First-principles data

| Crystal | Space group | Functional | Result |
|---|---|---|---|
| LaMnAlGe2 | I-4m2 | DFT-r2SCAN | main component V_zz of the EFG tensor at Ge 10.0 ×10²¹ V/m²; asymmetry parameter of the electric field gradient at Ge 0.87; absolute value of the nuclear quadrupole coupling constant of germanium 47.4 MHz; Ge NQR frequency ν_NQR (highest line) 7.39 MHz |
| triclinic C15H11AgCl3N5O3 | P-1 | r2SCAN+rVV10 | main component V_zz of the EFG tensor at Ag 13.3 ×10²¹ V/m²; asymmetry parameter of the electric field gradient at Ag 0.54 |
| Ba4AlIr2O10 | Cmc21 | DFT-r2SCAN | main component V_zz of the EFG tensor at Al -0.98 ×10²¹ V/m²; asymmetry parameter of the electric field gradient at Al 0.45; absolute value of the nuclear quadrupole coupling constant of aluminum 3.47 MHz; Al NQR frequency ν_NQR (highest line) 1.00 MHz |
| tetragonal EuPdGe3 | I4mm | DFT-r2SCAN | main component V_zz of the EFG tensor at Eu 1.63 ×10²¹ V/m²; asymmetry parameter of the electric field gradient at Eu 0.00; absolute value of the nuclear quadrupole coupling constant of europium 35.6 MHz; Eu NQR frequency ν_NQR (highest line) 10.7 MHz; main component V_zz of the EFG tensor at Pd -2.47 ×10²¹ V/m²; asymmetry parameter of the electric field gradient at Pd 0.00 |
| rhombohedral ScHf2Zr | R3m | DFT-r2SCAN | main component V_zz of the EFG tensor at Sc -0.82 ×10²¹ V/m²; asymmetry parameter of the electric field gradient at Sc 0.00; absolute value of the nuclear quadrupole coupling constant of scandium 4.38 MHz; Sc NQR frequency ν_NQR (highest line) 0.939 MHz; main component V_zz of the EFG tensor at Zr 3.07 ×10²¹ V/m²; asymmetry parameter of the electric field gradient at Zr 0.00 |
| YBi2NiO6 | R3 | r2SCAN+U | main component V_zz of the EFG tensor at Y 4.89 ×10²¹ V/m²; asymmetry parameter of the electric field gradient at Y 0.00; main component V_zz of the EFG tensor at Ni 0.20 ×10²¹ V/m²; asymmetry parameter of the electric field gradient at Ni 0.00; absolute value of the nuclear quadrupole coupling constant of nickel 0.794 MHz; Ni NQR frequency ν_NQR (highest line) 0.397 MHz |
| monoclinic TlAuI3 | C2/m | r2SCAN+rVV10 | main component V_zz of the EFG tensor at Tl -6.82 ×10²¹ V/m²; asymmetry parameter of the electric field gradient at Tl 0.38 |
| LaPdBi | P63mc | r2SCAN+rVV10 | main component V_zz of the EFG tensor at La 2.18 ×10²¹ V/m²; asymmetry parameter of the electric field gradient at La 0.00; absolute value of the nuclear quadrupole coupling constant of lanthanum 10.8 MHz; La NQR frequency ν_NQR (highest line) 2.32 MHz; main component V_zz of the EFG tensor at Pd 3.87 ×10²¹ V/m²; asymmetry parameter of the electric field gradient at Pd 0.00 |